AlN, N<sub>i</sub>–Sc<sub>Al</sub> complex, charge +1, spin 1, about Cs symmetry, nucleus: Al with 4 N at 1.86 to 1.90 Å, 4.34 Å from the atom with the most spin, mean of 2 alike; r2SCAN on HSE06 geometries (remark: the isotropic part lacks core polarization); isotropic ²⁷Al hyperfine coupling a: 3.90 MHz; axial ²⁷Al hyperfine coupling b (A∥ = a + 2b): 0.58 MHz
α-Al<sub>2</sub>O<sub>3</sub>, Mg<sub>Al</sub>–Ge<sub>Al</sub> complex, charge -1, spin 1/2, about C3 symmetry, nucleus: Al with 6 O at 1.85 to 2.00 Å, 3.53 Å from the atom with the most spin, mean of 3 alike; DD-PBE0 on HSE06 geometries (remark: this charge is never the stable one; the isotropic part lacks core polarization); isotropic ²⁷Al hyperfine coupling a: 2.63 MHz; axial ²⁷Al hyperfine coupling b (A∥ = a + 2b): 0.69 MHz